Task: estimate the optB88-vdW//rev-vdW-DF2 result for the reaction cyclo[CH2CH2CH2CHCHCH]* → chd* + H* on Pt(111) (chd: 1,3-cyclohexadiene) (remark: the same calculation in rev-vdW-DF2 missed its lab check).
Answer: activation energy from the adsorbed reactant 0.93 eV

Task: estimate the PBEsol ΔSCF on r2SCAN+rVV10 geometries result for a surface O atom (bonded to Si, and to Si of the adsorbate; 0.1 Å above the adsorbate-free surface's top heavy atom) beside the adsorbed product of the step O-SiH(NMe2)2* + H2O2 → O-Si(NMe2)2(OH)* + H2O (earlier: SiH(NMe2)3 binds at O-H and loses NMe2 as HNMe2) on α-cristobalite SiO2(101) with 4.9 single silanols per nm² (coverage 0.61 per nm²) (remark: its lab check passed, but had no case like this; the product may have lower forms).
Answer: BE(O 1s) relative to E_vac of the surface prior to adsorption (single-line experimental calibration) 537.87 eV and binding energy offset of the oxygen 1s photoemission peak from the substrate's own peak -0.08 eV

Q: What does LAK on r2SCAN geometries give for a Ga atom (bonded to 4 O; 3.30 Å from the defect) at an O vacancy (charge 0; the missing O was bonded to 1 In and 2 Ga; nearest metals Ga at 1.6 Å, Ga at 2.1 Å, In at 2.2 Å, Ga at 3.0 Å and Ga at 3.3 Å) in indium gallium oxide (amorphous, 1 In per 5 Ga) (remark: such values missed their lab check; a learned potential made the glass)?
A: The nuclear quadrupole coupling constant C_Q of ⁷¹Ga is 17.2 MHz.

Q: What does r2SCAN+rVV10 give for zinc blende AlN with Zn on 25% of the cation sites and Mo on 8.33% of the cation sites (stress-free, one quasi-random Al32Zn12Mo4N48 cell)?
A: The mean Bader charge on Al atoms is 2.49 e, the mean Bader charge on Zn atoms is 1.09 e, the mean Bader charge on Mo atoms is 2.26 e and the mean Bader charge on N atoms is -2.12 e.

Q: What does rev-vdW-DF2 give for the band of the symmetric Ru-O stretch of O bonded to C and three Ru (mixed with the motion of the slab's own bonds; skeletal bend at Ru bonded to O and 9 Ru; one mode per cell) at the reacting site before the step OMe* → O* + CH3* (earlier: OMe is adsorbed alone) on pristine Ru(0001) slab (1.0 nm² cell) (remark: not checked against measurements)?
A: The out-of-plane IR intensity per cell is 0.5 km/mol.

Q: What does PBEsol give for Ni randomly substituted for Ta in Ta (Im-3m, No. 229) (3.0 per 100 lattice sites)?
A: The closest Ni···Ni contact is 2.87 Å, the d_min(Ni–Ta) is 2.72 Å and the closest Ta···Ta contact is 2.75 Å.

Q: What does r2SCAN on r2SCAN+rVV10 geometries give for a C atom (bonded to 2 O and C, and to O of the surface) of intact adsorbed CF3COOH on hydroxylated monoclinic ZrO2(-111), with 4.5 bridging OH per nm² (coverage 0.75 per nm²) (remark: at best metastable, as a reacted form is lower; a bond of the surface opens)?
A: The ground-state q_Bader(C) is 1.75 e, the Bader atomic charge q(C) in the core-hole final state, hole charge counted is 0.54 e and the screening electrons gained by the adsorbate with the core hole (Bader count, which overstates charge transfer) is 0.70.

Task: estimate the HSE06-D3//r2SCAN+rVV10 result for O2 adsorbed on Ge(111), with one H on each top Ge atom (coverage 0.80 per nm², reacted: O2H (with H from the surface, on Ge)) (remark: not checked against measurements; other products may be lower).
Answer: E_ads for reactive adsorption from the gas phase (negative if exothermic) -1.52 eV

Q: What does HSE06 give for Os on Hf's site in monoclinic HfO2 (P21/c) (charge -1, spin 1/2, about C1 symmetry, nucleus: Hf with 7 O at 2.03 to 2.26 Å, 3.33 Å from the atom with the most spin) (remark: hardly checked against measurements for such a metal; the isotropic part lacks core polarization)?
A: The hafnium-177 hyperfine interaction tensor eigenvalue closest to zero is 12.4 MHz, the ¹⁷⁷Hf A-tensor eigenvalue of intermediate magnitude is 12.6 MHz and the ¹⁷⁷Hf A-tensor eigenvalue of largest magnitude is 14.2 MHz.

Task: estimate the binary-encounter-Bethe (BEB) theory on G0W0 levels//ωB97X-D3(BJ) result for gaseous B(OEt)3 (name: triethoxyborane (TEB)) (remark: not checked against measurements).
Answer: total ionization cross section at an incident electron energy of 100 eV 23.9 Å², total ionization cross section at an incident electron energy of 200 eV 19.4 Å², total ionization cross section at an incident electron energy of 500 eV 11.6 Å² and total ionization cross section at an incident electron energy of 1000 eV 7.09 Å²

Task: estimate the DD-RSH-CAM result for beryllium incorporated on the molybdenum sublattice in 2H-MoSe2 (P6_3/mmc, No. 194).
Answer: acceptor ionization energy (0/-1) 0.23 eV, charge-state transition level (0/-1) under the CBM 1.16 eV, charge-state transition level (-1/-2) referenced to the VBM 1.02 eV and charge-state transition level (-1/-2) under the CBM 0.37 eV

Task: estimate the r2SCAN on r2SCAN+rVV10 geometries result for an N atom (in C6H19AlN3; bonded to H, 2 C and Al) of reacted Al(NMe2)3 (turned into C6H19AlN3 (with H from the slab, on O)) on Si(100)-(2×1) with every dimer capped by one OH and one H, the OH groups aligned on one side of the row (coverage 0.85 per nm²) (remark: the surface is metastable, as it has a lower form; other products may be lower).
Answer: ground-state q_Bader(N) -1.30 e, Bader atomic charge q(N) in the core-hole final state, hole charge counted -1.26 e and screening electrons gained by the adsorbate with the core hole (Bader count, which overstates charge transfer) 0.10

Q: What does PBEsol give for ScN (Fm-3m) (in tension along [110], other stresses relaxed) (remark: not checked against measurements; in r2SCAN an instability sets in before the peak)?
A: The critical engineering strain ε_c at peak tensile stress is 30 %.

Task: estimate the HSE06//r2SCAN+rVV10 result for initially adsorbate-free bixbyite Y2O3(111) with 9.3 O per nm² swapped for S (1.94 nm² cell) (remark: a rebuilt layer, which a real surface needn't reach).
Answer: ΔV_vac relative to the unmodified surface, referenced to the bulk-like potential in the slab interior 1.58 eV

Q: What does transition-state theory with Eckart tunneling on CCSD(T)//ωB97X-D3(BJ) give for InCp + PH3 → In(PH2) + CpH (gas phase) (remark: the same calculation in ωB97M-V missed its lab check on rates; its basis overbinds saddles with such heavy atoms, so the barrier is probably too low)?
A: The log₁₀[k_∞(100 °C)/(cm³ molec⁻¹ s⁻¹)] is -32.9, the log₁₀[k_∞(200 °C)/(cm³ molec⁻¹ s⁻¹)] is -28.8, the log₁₀[k_∞(300 °C)/(cm³ molec⁻¹ s⁻¹)] is -26.0 and the log₁₀[k_∞(400 °C)/(cm³ molec⁻¹ s⁻¹)] is -23.9.

Task: estimate the r2SCAN result for an O atom (of a hydroxyl; neighbours Ga at 1.90 Å (which has 4 O), Zn at 2.04 Å (4 O), Zn at 2.26 Å (5 O); H at 1.011 Å; 1.01 Å from the defect) at interstitial H (charge +1; as a hydroxyl; nearest metals Zn at 2.3 Å, Zn at 2.5 Å, Ga at 2.6 Å, Zn at 2.8 Å and Zn at 2.9 Å) in amorphous Ga-Zn oxide (Ga:Zn = 1:2) (remark: such values missed their lab check; a learned potential made the glass).
Answer: electric quadrupole coupling constant C_Q of the O-17 nucleus -4.13 MHz and η (EFG) 0.42